Hf8Hg3B4Bi5 (space group P-6m2) was studied in r²SCAN+rVV10, where its mean surface energy of the equilibrium shape equals 0.56 J/m², its share of the equilibrium shape on its main form of face equals 74 %, its flatness of the equilibrium shape equals 5.36, its elongation of the equilibrium shape equals 1 and its formation energy of a 5 nm particle equals -0.310 eV per atom. Within r²SCAN, vanadium sulfide (V13S24) (space group R-3) is found to have a mean surface energy of the equilibrium shape of 0.31 J/m², a share of the equilibrium shape on its main form of face of 55 %, a flatness of the equilibrium shape of 1.69, an elongation of the equilibrium shape of 1, a sphericity of the equilibrium shape of 0.87 and a formation energy of a 5 nm particle of -1.026 eV per atom. pyrochlore dysprosium stannate was studied in r²SCAN, where its mean surface energy of the equilibrium shape equals 1.45 J/m², its flatness of the equilibrium shape equals 1, its elongation of the equilibrium shape equals 1, its sphericity of the equilibrium shape equals 0.90 and its formation energy of a 5 nm particle equals -2.716 eV per atom. Within r²SCAN+rVV10, Ta3Bi2RbCs2O12 (space group P21/m) is found to have a mean surface energy of the equilibrium shape of 0.27 J/m², a share of the equilibrium shape on its main form of face of 73 %, a flatness of the equilibrium shape of 4.79 and a formation energy of a 5 nm particle of -2.378 eV per atom.